First-principles data

Si (elemental silicon) (Fd-3m, cubic), Te substituting for Si at an intrinsic stacking fault (ISF) on (111), charge q = 0, vs. the same site in the bulk crystal by HSE06 on r2SCAN geometries (VASP) (remark: not checked against measurements) → segregation energy in a hexagonally stacked layer 0.4 Å from the fault centre -0.173 eV, segregation energy in a hexagonally stacked layer 2.8 Å from the fault centre 0.046 eV
SiC (P63mc), Te on Si's site at the double Shockley stacking fault (6,2) on (0001), 4H polytype, Zhdanov numbers counted towards the Si face, charge 0, relative to its hexagonal site in the bulk by r2SCAN (VASP) (remark: not checked against measurements; the charge may not stay on the guest; a lower structure may be missing) → site energy at 0.9 Å from the fault center toward the anion face (cubic stacking) -0.471 eV, site energy at 1.6 Å from the fault center toward the cation face (cubic stacking) -0.442 eV, site energy at 3.5 Å from the fault center toward the anion face (cubic stacking) -0.365 eV, site energy at 4.1 Å from the fault center toward the cation face (cubic stacking) -0.303 eV, site energy at 14.2 Å from the fault center toward the cation face (cubic stacking) 0.001 eV